Computed values

When interstitial H in CsSnI3 (space group Cmcm) is calculated with the study of a defect in DD-RSH-CAM (on r2SCAN+rVV10's structures), the donor level below the CBM (DD-RSH-CAM) is 1.35 eV, the defect acceptor ionization energy EA − EV from DD-RSH-CAM is 1.20 eV and the distance of the deepest charge transition level from the closer band edge, calculated with DD-RSH-CAM is 1.20 eV. When a Vac_F center in CaMg2F6 (calcium magnesium fluoride) (space group No. 162) is calculated with the study of a defect in DD-RSH-CAM (on r2SCAN's structures), the donor level below the CBM (DD-RSH-CAM) is 3.62 eV, the defect acceptor ionization energy EA − EV from DD-RSH-CAM is 11.96 eV and the distance of the deepest charge transition level from the closer band edge, calculated with DD-RSH-CAM is 3.62 eV.